1. In7PAs4Sb2 (space group P1), neutral Sb vacancy (site 2 of 2), 28-atom cell, from the pure elements: r²SCAN+SOC (remark: doubtful: it includes the strain energy of another functional's geometry) energy of formation 2.5 eV
2. L12-ordered Au3Cu, Co_Au, 1 in every 24 substituted: DFT-r2SCAN lattice constant a 3.999 Å, ⟨d⟩ from the doped site to its 12 NNs 2.778 Å, relative change in mean atomic volume -0.955 %
3. HfSn2PtSe8, freestanding sheet: BEEF-vdW CBM depth below vacuum 5.1 eV
4. SrAcO2I (space group I4mm), Cl substituting for I, 20% Cl: RS-DDH calculated widest DOS gap near the Fermi level EF 4.863 eV, calculated ε(lowest unoccupied) − ε(highest occupied) 4.863 eV
5. Sr2IrCu3Ga4 (space group P-4m2), neutral Xe interstitial, 30-atom cell, from the pure elements: SevenNet-l3i5 (machine-learned potential) energy of formation 4.0 eV
6. Ba5Sb4 (space group P2_1/c, no. 14), S_Sb (7-fold site), 1 in every 16 substituted: PBEsol+D3(BJ) (remark: doubtful: it includes the strain energy of another functional's geometry) ΔE_sub -2.3 eV
7. Nb4W5(100) (space group I4/mmm, no. 139), d_slab = 9.6 Å: DFT (LDA) WF 3.6 eV
8. ScAgH4Cr2O10 (space group P-1, no. 2), Nb_Cr, 1 in every 6 substituted: DFT-PBEsol net spin magnetisation per cell 1 μB, largest atomic spin magnetic moment 0.400 μB
9. Ti2Ru3Ni2Al3 (space group P4mm), neutral Ni vacancy (next to 8 Al, 4 Ni and 2 Ru), 40-atom cell: DFT-HSE06 DOS within ~0.4 eV of EF 0.256 states/eV per atom
10. Hf3TiIn(110) (space group Cmcm, no. 63), d_slab = 8.1 Å: r²SCAN+SOC (remark: doubtful: it includes the strain energy of another functional's geometry) surface energy γ 1.9 J m-2
11. Cd4Hg3S6Se (space group Cm, no. 8): DFT-HSE06 calculated widest DOS gap near the Fermi level EF 1.122 eV, calculated ε(lowest unoccupied) − ε(highest occupied) 1.122 eV
12. Bi2SSe2(001) (space group Pnma, no. 62), d_slab = 11.2 Å: HSEsol calculated smallest direct gap 1.978 eV
13. Y2Pd3Pt3Si (space group P1, no. 1): SOGGA11 (remark: doubtful: it includes the strain energy of another functional's geometry) formation enthalpy -1.0 eV atom⁻¹
14. ScBi2S4Cl (space group C2/m, no. 12), I_S (next to 1 Bi and 2 Sc), 1 in every 12 substituted: DFT-r2SCAN lattice constant a 12.81 Å, lattice parameter b 3.982 Å, ⟨d⟩ from the doped site to its 3 NNs 3.091 Å, relative change in mean atomic volume 4.586 %
15. SrNi10Au2B6 (space group P1), far pair: rev-vdW-DF2 DOS within ~0.4 eV of EF 0.462 states/eV per atom
16. Zr8Au(100) (space group I4/mmm, no. 139), d_slab = 4.8 Å: DFT-r2SCAN surface energy γ 1.8 J m-2
17. Ba2Cu2HfS5 (space group C2/m, no. 12): PBE0-1/3 calculated widest DOS gap near the Fermi level EF 2.267 eV, calculated ε(lowest unoccupied) − ε(highest occupied) 2.267 eV
18. Hf2Zr2VSe10 (space group C2/m, no. 12), freestanding sheet, 2L: DFT-r2SCAN magnetic moment 0.1 μB per atom
19. Ga9NAs8 (space group P31m, no. 157), neutral V_Ga (site 4 of 4), 36-atom supercell, referenced to the pure elements: r²SCAN+D3(BJ)-ATM (remark: doubtful) energy of formation 3.2 eV
20. MgRhCu2 (space group P4/mmm, no. 123), neutral V_Cu, 32-atom supercell, referenced to the pure elements: PET-OMAD-S (machine-learned potential) energy of formation 1.3 eV
21. MoCoP(100) (space group Pnma, no. 62), d_slab = 5.7 Å: DFT (LDA) DOS within ~0.2 eV of EF 1.017 states/eV per atom
22. Zr3TaC2 (space group P-3m1): r²SCAN+SOC cell volume per atom 16 A^3/atom
23. W2Cr2CN3 (space group P-6m2): LAK DOS within ~0.4 eV of EF 0.550 states/eV per atom
24. Mg2YAg (space group Cmcm, no. 63): DFT-r2SCAN DOS within ~0.4 eV of EF 0.582 states/eV per atom